DFT results

Task: estimate the SCAN+rVV10 result for Br<sub>Te</sub> (next to 3 K, 1 Sc and 2 Y) in monoclinic K<sub>2</sub>YScTe<sub>4</sub> (space group P2/m, monoclinic) (1 in 16) (remark: doubtful: it includes the strain energy of another functional's geometry).
Answer: substitution energy E<sub>sub</sub> -0.4 eV

Q: What does LDA give for N<sub>C</sub> (3-fold site) in monoclinic Y<sub>2</sub>Cr<sub>2</sub>C<sub>3</sub> (space group C2/m, monoclinic) (1 in 12) (remark: doubtful: it includes the strain energy of another functional's geometry)?
A: The substitution energy E<sub>sub</sub> is -2.4 eV.